compound; system; theory; remark; entropy change of the reaction at 298 K and 1 bar [J/(mol K)]; ΔZPE_rxn [kJ/mol]
the gas-phase reaction MoO2Br2 + B(OH)(OSiH3)2 → MoO(OB(OSiH3)2)(OH)Br2; "second reactant: a molecular model of boron's hydroxyl; surface modeled: silica"; ωB97X-D3(BJ); -; -189.7; 2.1
abstraction GaF3(g) + H(g) → GaF2(g) + HF(g); -; ωB97X-D3(BJ); -; 45.7; 17.0
gas-phase reaction between WBr5 and SiH3 yielding WBr4 and SiH3Br by abstraction; -; ωB97X-D3(BJ); -; -3.4; 8.9
gas-phase abstraction Ru(EtCp)2 + OH → Ru(cyclo[C(CH2CH2)CHCHCHCH])(EtCp) + H2O; -; ωB97X-D3(BJ); -; 16.2; -6.1
the gas-phase ligand exchange Cu(Me-amd) + AlCl3 → CuCl + Al(Me-amd)Cl2; Me-amd: N,N'-dimethylacetamidinate; ωB97X-D3(BJ); -; -12.8; 3.6
protonolysis reaction SiH2Cl2(g) + H2O2(g) → SiHCl2OOH(g) + H2(g); -; ωB97X-D3(BJ); -; -36.8; -17.5
the gas-phase reaction CH3CH2OH + Si(OCH3)(OSiH3)3 → CH3OH + Si(OSiH3)3(OCH2CH3); "second reactant: a molecular model of a methoxy group; surface modeled: silica"; ωB97X-D3(BJ); -; -20.2; 0.6
the gas-phase ligand exchange ScBr3 + SiH3N(CH3)2 → Sc(N(CH3)2)Br2 + SiH3Br; -; ωB97X-D3(BJ); -; -5.0; -1.8
the gas-phase protolysis Ni(acac)2 + CH3OH → Ni(CH3O)(acac) + Hacac; Hacac: acetylacetone (enol), acac: acetylacetonate; ωB97X-D3(BJ); a ground state's spin is unsure; 27.5; 0.7
gas-phase SiH2Cl2 activation by W(CO)5 through oxidative addition to yield WH(SiHCl2)(CO)5; -; ωB97X-D3(BJ); the bond is only partly broken in the product; -166.5; 3.1
gas-phase protolysis Pt(acac)2 + N2H4 → Pt(NH2NH)(acac) + Hacac; Hacac: acetylacetone (enol), acac: acetylacetonate; ωB97X-D3(BJ); -; 39.1; 0.2
the gas-phase ligand exchange Ru(C2H5)Cp(CO)2 + AlH3 → RuHCp(CO)2 + AlH2(C2H5); -; ωB97X-D3(BJ); -; 34.9; 2.3
ligand-exchange reaction SiCl(CH3)3(g) + SiH3N(CH3)2(g) → SiCl(CH3)2(N(CH3)2)(g) + SiH3CH3(g); -; ωB97X-D3(BJ); -; -10.9; 0.5
insertion channel of the gas-phase SiH2 + SiH2(CH3)2 reaction leading to CH3SiH(CH3)SiH3; -; ωB97X-D3(BJ); -; -141.4; 14.0
protonolysis reaction AlH(CH3)2(g) + HI(g) → AlH(CH3)I(g) + CH4(g); -; ωB97X-D3(BJ); -; -8.7; 14.0
the gas-phase silylation MoF5 + Si2H6 → Mo(SiH3)F4 + SiH3F; -; ωB97X-D3(BJ); -; 9.7; 2.4
gas-phase reaction HfI4 + Si(OOH)(OSiH3)3 → Hf(OOSi(OSiH3)3)I3 + HI; "second reactant: a molecular model of a hydroperoxide; surface modeled: silica"; ωB97X-D3(BJ); the new group bends back onto the metal, which a surface may not allow; -66.7; -11.6
gas-phase reaction WCl5 + Si(O)(OSiH3)2 → W(OSiCl(OSiH3)2)Cl4; "second reactant: a molecular model of a silanone, which is an Si=O; surface modeled: silica"; ωB97X-D3(BJ); -; -189.8; 7.7
the gas-phase insertion WO2Cl2 + SiH2 → WO2(SiH2Cl)Cl; -; ωB97X-D3(BJ); -; -140.2; 15.5
the gas-phase reaction Al(CH3CH(CH3)O)(CH3)2 + cyclo[OSiH2OSiH2] → Al(OSiH2OSiH2OCH(CH3)2)(CH3)2; "second reactant: a molecular model of a siloxane ring of two Si; surface modeled: silica"; ωB97X-D3(BJ); "the new group bends back onto the metal, which a surface may not allow; the bond is only partly broken in the product"; -189.9; 9.4
formation of [RhH(acac)I] from [Rh(acac)] and HI by gas-phase oxidative addition; acac: acetylacetonate; ωB97X-D3(BJ); a ground state's spin is unsure; -156.6; 12.1
gas-phase reaction Hf(CH3O)3Cp + B(OH)(OSiH3)2 → Hf(OB(OSiH3)2)(CH3O)2Cp + CH3OH; "second reactant: a molecular model of boron's hydroxyl; surface modeled: silica"; ωB97X-D3(BJ); -; -35.3; 0.0
gas-phase oxidative addition MoCp2 + CH4 → MoH(CH3)Cp2; -; ωB97X-D3(BJ); -; -170.5; 11.4
gas-phase protolysis Mo(CH2CHCH2)Cp(CO)2 + HCOOH → Mo(HCOO)Cp(CO)2 + CH3CHCH2; -; ωB97X-D3(BJ); -; 16.3; -4.8